Calculated properties

Q: What does PBE0-D3(BJ)//ωB97X-D3(BJ) give for the gas-phase dissociative ionization e⁻ + IrClBr2 → IrBr2⁺ + Cl + 2 e⁻ (remark: not checked against measurements; a ground state's spin is unsure)?
A: The reaction threshold energy from thermochemistry at 0 K is 12.08 eV.